Simulation summary

According to HSE06, a neutral Mg vacancy in Sr3Mg2In9 (space group C2/m) (28-atom cell) has a density of states within about 0.4 eV of the Fermi energy of 0.326 states/eV per atom. At the r2SCAN level, the LuInO3 (100) surface (space group Pnma) (11.4 Å slab) shows an EA of 3.8 eV.